With PBEsol+SOC, we obtain for IrNi<sub>6</sub>Pt in No. 123 an electronic density of states near the Fermi level (within about 0.2 eV) of 1.681 states/eV per atom, a maximum local spin moment of 0.448 Bohr magnetons and a maximum absolute local orbital moment of 0.043 Bohr magnetons.
With PET-OMat-S (machine-learned potential), we obtain for Mg<sub>3</sub>Ni<sub>6</sub>TaV<sub>2</sub> in No. 65 a cell volume per atom of 13 A^3/atom.
Calculations on CuAu-type IrNb (+2% uniaxial strain along [001]) with HSEsol yield an electronic density of states near the Fermi level (within about 0.2 eV) of 0.617 states/eV per atom and an average v<sub>F</sub> of 8.483 10⁵ m/s.
With M08-SO, we obtain for BaFeSeO6 in P312 a maximum local spin moment of 2.306 Bohr magnetons.